Calculated properties

## CoFe₈Ga₇O₄₈Te₈ (space group P312, #149)
HSE06 hybrid DFT results
ρ: 6.13 g/cm^3
decomposition energy (negative if stable): 68 meV per atom

## La₄Pt₃Te (space group P6₃/mmc, #194)
r2SCAN+rVV10 results
total magnetic moment per atom: 0.00 Bohr magnetons per atom

## Li₂NiO₂ (space group Immm, #71)
r2SCAN meta-GGA results
enthalpy of formation: -1.68 eV atom⁻¹

## BaGa₃Sn (space group I4mm, #107)
r2SCAN+rVV10 results
bulk modulus B0: 52 GPa

## Mg₂Mo₃O₈ (space group P6₃mc, #186), V_Mo⁰
r2SCAN meta-GGA results
M_tot(with vacancy) − M_tot(pristine): 0.00 μB

## Y3SiS2 (space group Immm)
r2SCAN+rVV10 results
modulus of rigidity: 59 GPa
E: 145 GPa

## LaZn11 (space group I41/amd), (001) surface
r2SCAN meta-GGA results
surface energy γ: 1.17 J/m^2

## TaV5C6 (space group C2/m)
r2SCAN meta-GGA results
enthalpy of formation: -0.54 eV atom⁻¹

## N₃Sc₂Ti (space group I4/mmm, #139), (001) facet
RPBE results
remark: on (001), N next to Sc, H to N and Sc
activation barrier Ea for dissociating gaseous NH₃ on the surface, calculated with the RPBE functional: 0.47 eV
RPBE activation energy for NH₃* dissociation: 0.77 eV
ETS for NH₃ dissociation in RPBE: 0.472 eV

## As₂La₃Se (space group Immm, #71)
r2SCAN meta-GGA results
elongation of the crystal's equilibrium form: 1
flatness of the Wulff construction: 1.007
area-weighted mean surface energy from the Wulff construction: 0.63 J/m^2
energy of formation of a 5 nm nanocrystal: -1.861 eV atom⁻¹
ECS sphericity: 0.81

## N₈Ti₇Zr (space group Fm3̄m, #225)
r2SCAN meta-GGA results
elongation of the crystal's equilibrium form: 1
flatness of the Wulff construction: 1
area-weighted mean surface energy from the Wulff construction: 1.463 J/m^2
energy of formation of a 5 nm nanocrystal: -1.777 eV atom⁻¹

## AgAl₂CuSe₂Te₂ (space group C2, #5)
the study of doping limits (r2SCAN+rVV10, against HSE06's band edges) results
depth of the n-type pinning level below the bottom of the conduction band: 0.98 eV
p-type pinning level E_pin − E_VBM: 0.04 eV

## BaLa₂O₅Zn (space group I4/mcm, #140), (102) facet
r2SCAN+rVV10 results
surface energy γ: 1.19 J/m^2

## As2Te2S (space group C2/m), (201) surface
r2SCAN+rVV10 results
IP: 5.00 eV

## Zn4TeSe3 (space group R3m)
HSE06 with spin-orbit coupling results
calculated energy band gap: 1.22 eV

## CsScTe₂ (space group P6₃/mmc, #194), spin-unpolarized
r2SCAN meta-GGA results
enthalpy of formation: -1.47 eV atom⁻¹

## CCl₂Ta₂ (space group P3̄m1, #164)
r2SCAN meta-GGA results
enthalpy of formation: -1.09 eV atom⁻¹

## N₄SiSnZn₂ (space group Pmn2₁, #31), In_Sn
the study of a defect (r2SCAN, against HSE06's band edges, with one trapped carrier's self-interaction removed) results
ΔHf of the defect at EF = E_VBM + Eg/2 in its most favorable growth limit: 0.75 eV

## Al₃Pa (space group P6₃/mmc, #194)
r2SCAN meta-GGA results
cell volume per atom: 19.4 Å^3/atom

## AuTi₆Zn (space group Pm3̄, #200)
r2SCAN+rVV10 results
modulus of rigidity: 70 GPa
E: 180 GPa

## N₂SiTi₄ (space group Cmcm, #63)
r2SCANh results
cell volume per atom: 12.0 Å^3/atom

## GaNNb₃ (space group Cmcm, #63)
r2SCANh results
total magnetic moment per atom: 0.00 Bohr magnetons per atom

## Ag₆HgSe₆Si (space group Pmn2₁, #31)
HSE06 hybrid DFT results
calculated energy band gap: 1.00 eV
experiment: Ag6HgSe6Si (orthorhombic γ-phase): band gap = 1.0 eV

## LaNi3PdGa (space group P2/m)
r2SCAN meta-GGA results
cell volume per atom: 15.5 Å^3/atom